Simulation summary

SrLi2O2 (I41/amd)
functional: DFT-PBEsol
electron band mass: 0.44 mₑ

RbLiSeO4 (F-43m)
functional: MN15-L
electron band mass: 0.94 mₑ

GeBiSe$_3$ (R-3, no. 148)
functional: r²SCAN+D3(BJ)
electron band mass: 0.15 mₑ

Sc2InAl2N5 (R-3m)
functional: TASK
electron band mass: 0.49 mₑ

BeCuAgGeSe4 (I-4)
functional: HISS
remark: doubtful
electron band mass: 0.18 mₑ

CsBiF$_4$ (P4/mmm, no. 123)
functional: DFT-r2SCAN
electron band mass: 0.51 mₑ

RbCdP (P4/nmm, no. 129)
functional: DFT-PBEsol
electron band mass: 0.10 mₑ

Cd2Mg4SOTe4 (C2)
functional: mBJ
electron band mass: 0.26 mₑ

Sb$_4$O$_7$ (P-1, no. 2)
functional: r²SCAN-L
electron band mass: 0.94 mₑ

CsK2P (Fm-3m)
functional: DFT-r2SCAN
remark: doubtful
electron band mass: 0.21 mₑ

KLiZnSe$_2$ (I-4m2, no. 119)
functional: DFT-PBEsol
electron band mass: 0.19 mₑ

SrAs$_2$Se$_4$ (P1, no. 1)
functional: DFT-PBEsol
electron band mass: 0.27 mₑ

Mg6HfO8 (Fm-3m)
functional: TASK
electron band mass: 0.92 mₑ

K$_2$HOCl (P2$_1$/m, no. 11)
functional: PBEsol+D3
electron band mass: 0.46 mₑ

ordered Ba$_{0.25}$Sr$_{0.75}$S (Cmmm, no. 65)
functional: DFT-r2SCAN
remark: doubtful
electron band mass: 0.43 mₑ

MgPbF$_6$ (Fm-3m, no. 225)
functional: DFT-r2SCAN
electron band mass: 0.65 mₑ

CsMgZn$_3$As$_3$ (Pmm2, no. 25)
functional: DFT-PBEsol
remark: doubtful: the gap is so narrow that the bands may be inverted
electron band mass: 0.19 mₑ

half-Heusler HfPtGe
functional: mTASK
electron band mass: 0.97 mₑ

Sc$_3$InAl$_2$N$_6$ (P-3m1, no. 164)
functional: DFT-r2SCAN
electron band mass: 0.50 mₑ

CsCl3 (R-3m)
functional: DFT-HSE06
electron band mass: 0.99 mₑ

Rb$_2$GeAs$_2$ (Ibam, no. 72)
functional: SCAN+rVV10
remark: doubtful
electron band mass: 0.18 mₑ

CsBeBr3 (Cmc21)
functional: MS1
electron band mass: 0.40 mₑ

RbSnSb (R3m)
functional: PBEsol+D3(BJ)
electron band mass: 0.27 mₑ

Ag$_2$GaBS$_4$ (I-4, no. 82)
functional: DFT (LDA)
electron band mass: 0.19 mₑ

CdBeZn2S4 (R3m)
functional: DFT (LDA)
electron band mass: 0.19 mₑ

BaMgTe$_2$ (R-3m, no. 166)
functional: GLLB-SC
electron band mass: 0.40 mₑ

Sr$_2$SbSnAs (P2$_1$/m, no. 11)
functional: DFT-PBEsol
remark: doubtful: the gap is so narrow that the bands may be inverted
electron band mass: 0.18 mₑ

ScInS$_2$ (P6$_3$/mmc, no. 194)
functional: DFT-PBEsol
remark: doubtful: the gap is so narrow that the bands may be inverted
electron band mass: 0.38 mₑ

Sn$_2$SiC$_3$ (Imm2, no. 44)
functional: GLLB-SC
electron band mass: 0.32 mₑ

ordered Cd$_{0.8}$Mg$_{0.2}$S$_{0.8}$Te$_{0.2}$ (I-4m2, no. 119)
functional: AM05+U
electron band mass: 0.12 mₑ

Sr$_3$Lu$_4$O$_9$ (R3, no. 146)
functional: BLYP
electron band mass: 0.40 mₑ

CsTl$_2$NbSe$_4$ (I-42m, no. 121)
functional: DFT-PBEsol
remark: doubtful
electron band mass: 1.00 mₑ